{"compound": "AlB4N5", "space_group": "I-4, tetragonal", "method": "GFN1-xTB (tight binding)", "volume [Å³/atom]": 6.9}
{"compound": "AlTe", "space_group": "R3m, rhombohedral", "system": "at p = 2 GPa", "method": "rev-vdW-DF2", "volume [Å³/atom]": 29.3}
{"compound": "Au2SrZn", "space_group": "R-3m, rhombohedral", "method": "DFT-r2SCAN", "volume [Å³/atom]": 23.4}
{"compound": "Mg3ZnO4", "space_group": "R-3m", "system": "+0.8% uniaxial strain along [1-100]", "method": "DFT-r2SCAN", "volume [Å³/atom]": 9.4}